Task: estimate the r2SCAN+D3(BJ) result for a neutral interstitial oxygen atom in tetragonal CaZn$_4$Ge$_3$ (space group P4/mmm, No. 123) (32 atoms per supercell) (remark: doubtful).
Answer: density of states within about 0.4 eV of the Fermi level 0.182 states/eV per atom

Q: What does r2SCAN+rVV10 give for sulfur on the oxygen site (site 1 of 3) in monoclinic Rb$_2$NaMnO$_4$ (space group P2$_1$/m, No. 11) (1 in every 16 substituted)?
A: The calculated widest gap near the Fermi level is 1.545 eV and the calculated gap between filled and empty levels is 1.545 eV.

Task: estimate the DFT-r2SCAN result for the (100) tetragonal Zr$_2$AuGe$_2$ surface (space group P4/mbm, No. 127) (6.8-Å-thick slab).
Answer: surface energy 1.61 J/m2

Q: What does r2SCAN+D3(BJ) give for a sheet of In2Po5?
A: The electron affinity is 3.61 eV.

Task: estimate the DFT-HSE06 result for the (010) monoclinic La$_3$NPBi surface (space group P2$_1$/m, No. 11) (8.6-Å-thick slab).
Answer: ionization energy 3.16 eV

Q: What does rev-vdW-DF2 give for zirconium at a substitutional site (14-fold site) in omega-phase titanium (1 in every 36 substituted) (remark: doubtful: it includes the strain energy of another functional's geometry)?
A: The substitution energy is 0.22 eV.

Q: What does DFT-r2SCAN give for iron on the iridium site in orthorhombic La$_2$IrGe$_3$ (space group Fmmm, No. 69) (1 in every 4 substituted)?
A: The density of states within about 0.4 eV of the Fermi level is 0.453 states/eV per atom, the spin polarisation near the Fermi level is -8.81 %, the net spin moment of the cell is 1.93 μB and the largest spin moment on one atom is 2.564 μB.

Q: What does DFT (LDA) give for Mo substituting for Cd in wurtzite CdS (space group P63mc) (1 in 18) (remark: doubtful: the moment doesn't fit the electron count, so bands are partly filled on this k-mesh)?
A: The net spin moment of the cell is 0.998 μB and the largest spin moment on one atom is 0.633 μB.